DFT results

- rhombohedral InScZnO4 (No. 160), +1% biaxial strain in the (0001) plane: PET-OMAD-S (machine-learned potential) volume 12.7 Å3/atom
- monoclinic CaGa4O7 (No. 15): GLLB-SC (remark: doubtful) direction-averaged hole mass mh (harmonic mean) 2.074 m0